DFT results

According to vdW-DF-cx, La4Ir3Ge (space group Pmm2) (at 3 GPa) has a N(E) within ~0.2 eV of E_F of 0.568 states/eV per atom.